Simulation summary

With vdW-DF-cx, we obtain for SrBi2O6 [P-31m] (+4.5% biaxial strain in the (10-10) plane) a strain energy per atom of 21.20 meV per atom and a mean in-plane stress σ∥ (positive = tensile) of 4.418 GPa.